Calculated properties

hexagonal WC in P-6m2
functional: PBEsol
electronic density of states near the Fermi level (within about 0.2 eV): 0.146 states/eV per atom

Ti2Co in I4/mcm
functional: SCAN+rVV10
electronic density of states near the Fermi level (within about 0.2 eV): 1.158 states/eV per atom